With r2SCAN+rVV10, we obtain for H2 adsorbed on a full inhibitor layer of acetylacetone (enol) (bound by Hacac → C5H7O2* + ½ H2; 2.7 per nm²) on clean cobalt (0001) surface (in-plane cell area 1.47 nm²) a shortest hydrogen–oxygen distance, from the molecule to the surface of 2.68 Å and an adsorbate net charge from Bader analysis of 0.00 e.

Calculations on H2 adsorbed on O-MoF5*-bearing amorphous MoO3 surface (4.1 OH per nm², representing native MoOx) formed by O-H* + MoF6 → O-MoF5* + HF (in-plane cell area 1.46 nm²) with r2SCAN+rVV10 (remark: one patch of a glass that a learned potential made; the precursor's own reaction is doubtful) yield a shortest hydrogen–oxygen distance, from the molecule to the surface of 2.85 Å and an adsorbate net charge from Bader analysis of 0.01 e.

Calculations on H2O adsorbed on a full inhibitor layer of ethanol (bound by EtOH → C2H5O* + H*; 5.1 per nm²) on bare C54-phase TiSi2(001) (in-plane cell area 1.57 nm²) with r2SCAN+rVV10 (remark: the reference surface relaxed to a lower form; the slab has a lower form) yield a shortest hydrogen–oxygen distance, from the molecule to the surface of 1.90 Å and an adsorbate net charge from Bader analysis of -0.03 e.

Calculations on H2 adsorbed on AlN(0001), with NH2 on three in four of the top Al atoms and NH3 on the rest, carrying the product of N-H* + Ru(acac)3 → N-Ru(acac)2* + Hacac (in-plane cell area 1.00 nm²) with r2SCAN+rVV10 (remark: the polar slab has an unscreened field; the precursor's own reaction is doubtful) yield a shortest hydrogen–oxygen distance, from the molecule to the surface of 2.55 Å and an adsorbate net charge from Bader analysis of -0.01 e.

Calculations on bis(cyclopentadienyl)nickel adsorbed on a full inhibitor layer of (dimethylamino)trimethylsilane (bound by SiMe3(NMe2) + H* → SiC3H9* + C2H7N; 0.7 per nm²) on methyl-functionalized amorphous SiO2 (model of SiOCH) with 2.8 Si-CH3/nm² and 1.4 OH/nm² (in-plane cell area 1.45 nm²) with r2SCAN+rVV10 (remark: one patch of a glass that a learned potential made; the slab may have a lower form) yield a shortest hydrogen–oxygen distance, from the molecule to the surface of 2.41 Å, a vertical position of the precursor's Ni atom relative to the topmost non-hydrogen atom of the unperturbed layer, positive above of 0.3 Å and an adsorbate net charge from Bader analysis of 0.01 e.

Calculations on H2 adsorbed on Cu2O(100) with 5.6 bridging OH per nm² (a model of copper's native oxide), carrying the product of MoCp2H2 → MoH(C5H5)2* + H* (in-plane cell area 1.43 nm²) with r2SCAN+rVV10 yield a shortest hydrogen–oxygen distance, from the molecule to the surface of 2.62 Å and an adsorbate net charge from Bader analysis of -0.01 e.

With r2SCAN+rVV10, we obtain for tricarbonyl(trimethylenemethane)ruthenium adsorbed on a full inhibitor layer of (dimethylamino)trimethylsilane (bound by SiMe3(NMe2) + H* → SiC3H9* + C2H7N; 3.4 per nm²), less one molecule per cell, on Si(100)-(2×1), with one OH and one H on each dimer, and every OH on the same side of the row (1.18 nm² cell) a shortest hydrogen–oxygen distance, from the molecule to the surface of 2.41 Å and a vertical position of the precursor's Ru atom relative to the topmost non-hydrogen atom of the unperturbed layer, positive above of 1.2 Å.

Calculations on H2O adsorbed on a full inhibitor layer of pivalic acid (bound by tBuCOOH + OH* → C5H9O2* + H2O; 3.3 per nm²) on amorphous HfO2 surface with an OH density of 6.7 nm⁻² (in-plane cell area 1.19 nm²) with r2SCAN+rVV10 (remark: includes a rearrangement of the surface; one patch of a glass that a learned potential made) yield a shortest hydrogen–oxygen distance, from the molecule to the surface of 1.64 Å, an adsorption-induced elongation of the molecule's longest-stretched O-H bond of 4 % and an adsorbate net charge from Bader analysis of 0.00 e.

Calculations on H2 adsorbed on a full inhibitor layer of butanoic acid (bound by nPrCOOH + OH* → C4H7O2* + H2O; 4.5 per nm²) on amorphous Al2O3 surface with an OH density of 7.2 nm⁻² (in-plane cell area 1.11 nm²) with r2SCAN+rVV10 (remark: one patch of a glass that a learned potential made; the reference surface relaxed to a lower form; the slab has a lower form) yield a shortest hydrogen–oxygen distance, from the molecule to the surface of 2.48 Å and an adsorbate net charge from Bader analysis of 0.00 e.

With r2SCAN+rVV10, we obtain for H2 adsorbed on amorphous WO3 with 4.1 OH per nm² (a model of tungsten's native oxide), carrying the product of Mo(C6H6)2 → Mo(C6H6)* + C6H6 (1.46 nm² cell) (remark: one patch of a glass that a learned potential made; the precursor's own reaction is doubtful) a shortest hydrogen–oxygen distance, from the molecule to the surface of 2.49 Å and an adsorbate net charge from Bader analysis of 0.00 e.

Calculations on H2 adsorbed on hydroxylated monoclinic ZrO2(-111), with 4.5 bridging OH per nm², carrying the product of Ru(acac)2(CO)2 → Ru(acac)(CO)2* + acac* (1.33 nm² cell) with r2SCAN+rVV10 (remark: the precursor's own reaction is doubtful) yield a shortest hydrogen–oxygen distance, from the molecule to the surface of 2.64 Å and an adsorbate net charge from Bader analysis of 0.00 e.

Calculations on H2 adsorbed on a full inhibitor layer of acetylacetone (enol) (bound by Hacac + OH* → C5H7O2* + H2O; 2.5 per nm²) on disordered RuO2 layer on Ru(0001), with 3.8 OH per nm² (a model of ruthenium's native oxide) (1.57 nm² cell) with r2SCAN+rVV10 (remark: one patch of a glass that a learned potential made) yield a shortest hydrogen–oxygen distance, from the molecule to the surface of 2.63 Å and an adsorbate net charge from Bader analysis of 0.00 e.